Computed values

Formula	Space group	Case	Functional	Remark	Result
Mg2BeB2O6	Pnn2	-	PBEsol	doubtful: the cell and its end members may not have kept one structure	energy relative to the composition-weighted average of Mg3B2O6 and Be3B2O6 in their Pnnm forms 70.66 meV atom⁻¹
TiSb2 (titanium diantimonide)	I4/mcm	Ti-site Mg, 1 in 8	PBEsol	-	energy of substitution 1.44 eV
Sn3MoO8	Immm	-	PET-OMat-S (machine-learned potential)	-	Hill-averaged shear modulus G_H 70.53 GPa; polycrystalline Young's modulus (Hill) 187.7 GPa; highest Γ-point phonon frequency of the simulation cell 717.3 cm^-1; ν_VRH 0.331; longitudinal wave velocity of the polycrystalline aggregate 6.573 km/s; isotropic aggregate V_S 3.306 km/s
Mg2CdZn2Te5	Imm2	(010) surface, 8.9 Å film	PBEsol	-	electron affinity 3.55 eV
Pb3SSe2	Immm	(001) surface, 12.8 Å film	r2SCAN	-	IP 4.85 eV
InI	Cmcm	sheet, 2 layers	LDA	-	electron affinity 3.29 eV
Ni3In2Sb2	C2/m	(001) surface, 9.9 Å film	r2SCAN	-	work function Φ 3.85 eV
W3Mn	R-3m	(0001) surface, 3.6 Å film	LDA	-	work function Φ 4.60 eV